| crystal | space group | case | theory | remark | result |
|---|---|---|---|---|---|
| Mo8Eu4CaCs3O32 | #1 | - | r²SCAN | - | E_f -2.55 eV per atom |
| Al24Sr16O48Se3Cl | #216 | - | r²SCAN | - | cell volume per atom 17.6 A^3/atom |
| Ir2Sr3O7 | #13 | - | r2SCAN+rVV10 | - | cell volume per atom 13.1 A^3/atom |
| Nd2W3O12 (neodymium tungstate) | #60 | - | the study of doping limits (r2SCAN, against HSE06's band edges) | - | n-type doping limit below the CBM 1.01 eV |
| Sc7Ru8Zn16 | Pm | - | a learned potential, on a structure that the potential relaxed and DFT didn't | - | volume after relaxation with a machine-learning interatomic potential instead of DFT 15.21 A^3/atom; energy of formation ΔEf from a machine-learned interatomic potential at the geometry optimized with that potential rather than DFT -0.315 eV per atom; ΔE_MLIP vs. competing phases (MLIP-relaxed, not DFT-relaxed) 65 meV/atom |
| La3Te2S | #164 | - | r²SCAN | - | cell volume per atom 31.1 A^3/atom |
| Mg2ZnSe2S | Cmc21 | - | r2SCAN+rVV10 | - | hydrogenic donor ionization energy ED 59.2 meV; aB* of a hydrogen-like donor 16.6 Å; effective static dielectric constant seen by a point charge 7.3 |
| Pd3Se8 (10-11) | #148 | - | RPBE | relaxed again to a volume 8% larger than its try's | ΔE_H (RPBE) 0.05 eV; ΔE_O (RPBE) 1.89 eV; ΔE_H* − ΔE_O* (RPBE) -1.83 eV |
| Sr2O2F2 | #12 | H at an interstitial site | r2SCAN+rVV10, against HSE06's band edges | - | deepest defect energy level (above the VBM or below the CBM, whichever is closer) 2.05 eV; defect acceptor level above the valence band edge 2.05 eV; formation energy of H_i⁺ at the VBM -0.16 eV |
| Y15CrAu16 | Fm-3m | - | PBEsol | - | net spin moment 0.00 Bohr magnetons per atom |
| CaNi2O5 | #59 | - | r²SCAN | - | net spin moment 0.00 Bohr magnetons per atom |
| Zn3RhBa3 | #12 | - | r²SCAN | - | E_f -0.26 eV per atom |
| Ir3WTi4 (104) | #139 | - | r²SCAN | - | E_surf 2.74 J m⁻² |
| Ca2AgZn | P4/mmm | (102) surface | r2SCAN+rVV10 | - | work function φ 3.03 eV |
| ScSbSe3 (10-1) | #11 | - | the study of adsorption in HSE06 (starting from r2SCAN+rVV10's structures) | - | O adsorption energy (HSE06) 1.30 eV; S adsorption energy (HSE06) 0.61 eV; E_ads(O) − E_ads(S) (HSE06) 0.69 eV |
| SnTi3O (130) | #63 | - | r²SCAN | on (130), with the saddle 0.41 eV below the gas | activation barrier Ea for dissociative adsorption of NH3(g) calculated with the r2SCAN functional 0.00 eV |